{"formula": "TiSi₂", "sg": "Cmcm, no. 63", "case": "scandium substitutional on silicon, the lowest of the inequivalent sites", "xc": "r²SCAN", "net Bader charge of scandium [e]": 1.22, "Sc magnetic moment [Bohr magnetons]": 0, "defect relaxation volume [Å³]": 11.5, "shortest Sc-Si interatomic distance [Å]": 2.66, "shortest Sc-Ti interatomic distance [Å]": 2.70}
{"formula": "a-In–Ga–Zn–O with cation ratio In:Ga:Zn = 3:2:1", "case": "In atom (bonded to 6 O; 3.57 Å from the defect) at an O vacancy holding one H (charge -1; as H on metal; the missing O was bonded to 1 In, 1 Ga and 1 Zn; nearest metals In at 1.7 Å, Ga at 1.8 Å, Ga at 2.7 Å, Ga at 3.1 Å and In at 3.7 Å)", "xc": "HSE06 on r2SCAN geometries", "remark": "such values missed their lab check, which had only other elements; a learned potential made the glass; metals trap two of the electrons, and in HSE06 such forms are almost never as stable as charge +1; includes a lasting rearrangement of the glass", "¹¹⁵In quadrupolar coupling constant C_Q [MHz]": 310}
{"formula": "attack of F⁻(aq) that cleaves the In–O linkage in In(OH)₂(H₂O)–OSi(OH)₃ (a molecular model of indium silicate)", "case": "3 further explicit waters, etchant at 1 mol/L, a path on which the metal first binds the new group", "xc": "PBE0-D3(BJ)/SMD//B3LYP-D4", "remark": "this method missed its lab check; includes the metal's uptake of water; the metal may hold too few waters; forms with a further bridge, which can be much lower, were left out", "G(reactant complex) − G(separated reactants) at 25 °C [kJ/mol]": -13.4, "ΔG‡(TS1) vs. separated reactants (In–F formation, 25 °C) [kJ/mol]": -3.6, "Gibbs energy ΔG at 25 °C of transition state 2 (2 hydrogen transfers) referenced to infinitely separated reactants [kJ/mol]": -5.5}
{"formula": "gaseous Fe(CO)4(NMe3)", "case": "name: tetracarbonyl(trimethylamine)iron", "xc": "G0W0@ωB97X-D3(BJ)//ωB97X-D3(BJ)", "remark": "not checked against measurements", "negative of the energy of occupied level 7 relative to vacuum, counted from the highest, degenerate levels grouped [eV]": 14.2, "negative of the energy of occupied level 8 relative to vacuum, counted from the highest, degenerate levels grouped [eV]": 14.7, "negative of the energy of occupied level 9 relative to vacuum, counted from the highest, degenerate levels grouped [eV]": 15.1, "negative of the energy of occupied level 10 relative to vacuum, counted from the highest, degenerate levels grouped [eV]": 15.7, "negative of the energy of occupied level 11 relative to vacuum, counted from the highest, degenerate levels grouped [eV]": 16.1, "negative of the energy of occupied level 12 relative to vacuum, counted from the highest, degenerate levels grouped [eV]": 16.9}
{"formula": "indium gallium oxide (amorphous, 1 In per 5 Ga)", "case": "O atom (bonded to 3 Ga at 1.82 to 1.93 Å), defect-free, quenched sample 8", "xc": "LAK on r2SCAN geometries", "remark": "such values missed their lab check; a learned potential made the glass", "oxygen-17 quadrupolar coupling C_Q [MHz]": 5.24}
{"formula": "Re_2 on hydroxylated α-Al₂O₃(0001) (15.3 bridging OH nm⁻²)", "case": "lowest heaped or upright form", "xc": "r2SCAN+rVV10", "minimum intra-cluster Re-Re bond length [Å]": 2.11, "min. distance to a surface oxygen atom [Å]": 2.11, "net atomic charge summed over the cluster, Bader method [e]": 0.01, "total Hirshfeld spin moment of the cluster [Bohr magnetons]": 0.1, "cluster/support interaction energy with the isolated cluster kept at its adsorbed geometry (positive for attraction) [eV]": 1.75}
{"formula": "a-InGaZnO₄ obtained at a quenching rate of 3 K ps⁻¹", "case": "In atom (with a share of the trapped electrons; neighbours O at 2.22, 2.22, 2.25, 2.50 and 2.58 Å; nearest metal In at 2.86 Å; 1.9 Å from the defect) at an O vacancy (charge 0; the missing O was bonded to 2 In and 2 Zn; nearest metals In at 1.9 Å, In at 1.9 Å, Zn at 2.2 Å, Zn at 2.3 Å and Ga at 3.4 Å)", "xc": "r²SCAN", "remark": "a learned potential made the glass", "change in atomic-sphere s occupancy Δn_s (same atom, with the defect minus without)": 0.14}
{"formula": "C-doped AlN (P63mc, 2.78% of Al sites substituted, 1.3×10²¹ cm⁻³)", "case": "periodic array of neutral dopants, at the undoped r2SCAN lattice, site symmetry m, no spin-orbit coupling", "xc": "r²SCAN", "remark": "not checked against measurements", "valence-band shift ΔE_v relative to the undoped crystal, aligned at the host cores [eV]": 0.036, "unfolded spectral weight of the valence band maximum [%]": 82, "atom-projected weight of C at the valence band edge E_V [%]": 0.1, "minority-spin VBM minus majority-spin VBM [eV]": 0.004, "CBM energy of the doped crystal relative to the pristine CBM, after alignment at the host cores [eV]": -0.241, "conduction-band-edge spectral weight after doping [%]": 56}
{"formula": "a shorted capacitor of wurtzite Al0.67Sc0.33N (0001) between Mo(110) electrodes", "case": "8 cation planes thick, ordered alloy with zigzag chains of the rarer cation, bcc Mo strained to fit the film, single domain, with Mg in place of all the outermost cations at its top interface, at the top electrode", "xc": "spin-polarized r2SCAN+rVV10 on geometries relaxed without spin", "remark": "the same calculation in r2SCAN+rVV10 missed its lab check; an interface reacted; includes any change in the interface's bonding", "n-type SBH difference between polarization states (away from minus toward the electrode) [eV]": 0.63}
{"formula": "2H-MoSe₂:S (P63/mmc, [S] = 6.7×10²⁰ cm⁻³, 2.08% of Se sites)", "case": "bulk layered crystal, periodic array of neutral dopants, at the undoped r2SCAN+rVV10 lattice, no spin-orbit coupling", "xc": "HSE06 on r2SCAN+rVV10 geometries", "remark": "not checked against measurements", "host-band free-carrier density normalised to the dopant density": 0.00, "theoretical undoped host band gap [eV]": 1.388, "theoretical doped-supercell band gap (filled to empty bands, sampled k-points) [eV]": 1.391}
{"formula": "reaction Mo(PhEt)2* → Mo(PhEt)* + PhEt* on Mo(110) precovered with 9.1 O per nm²", "case": "1.75 nm² cell, PhEt: ethylbenzene", "xc": "r2SCAN+rVV10//rev-vdW-DF2", "remark": "the same calculation in rev-vdW-DF2 missed its lab check on clean surfaces' barriers; includes a transfer of charge that depends on the cell, and is probably overstated; the path may rise further; only an estimate, as no saddle converged", "barrier height from the adsorbed reactant to the transition state [eV]": 0.83}
{"formula": "V₂N", "sg": "P3̄1m, no. 162", "case": "O trapped at a vacancy of N, the lowest of the inequivalent N sites", "xc": "RPBE on rescaled r2SCAN geometries", "remark": "not checked against measurements; includes the vacancy's move to another kind of site", "log10 of the vacancy concentration per host atom required to trap 50% of the O at 100 °C": -25.9, "log10 of the vacancy concentration per host atom required to trap 50% of the O at 400 °C": -14.2, "log10 of the vacancy concentration per host atom required to trap 50% of the O at 800 °C": -8.8}